DFT results

| compound | case | method | remark | harmonic wavenumber [cm-1] |
|---|---|---|---|---|
| α-cristobalite SiO2(101) surface with 4.9 single silanol groups per nm² | band of the bend of OH bonded to Si (one mode per cell) at the reacting site after the step O-HfCl(OH)2* + H2O → O-Hf(OH)3* + HCl (earlier: HfCl4 binds at O-H and loses Cl as HCl, then H2O replaces the grafted group's Cl with OH, releasing HCl (twice)), lateral cell size 1.6 nm² | GGA-PBEsol | such values missed their lab check in r2SCAN+rVV10; the product may have lower forms | 1107 |